Computed values

formula & symmetry & method & result \\
\hline
BeAlSiO₄F & Cc, #9 & DFT (r2SCAN) & E_f -3.21 eV atom⁻¹ \\
Cu2FeGeSe4 & I-42m & DFT (r2SCAN) & largest local moment 3.28 μ_B; net magnetization 0.00 T; E(lowest non-FM order) − E(FM) -19 meV per magnetic atom \\
CsTi₂Cl₇ & P2₁/m, #11 & DFT (r2SCAN) & largest local moment 0.75 μ_B; net magnetization 0.00 T \\
CaVP₂Se₆ & P2/c, #13 & r2SCAN+rVV10 & ρ_calc 4.21 g cm⁻³; decomposition energy ΔEd (compound minus competing phases) 35 meV/atom; atomisation energy per atom 3.84 eV atom⁻¹ \\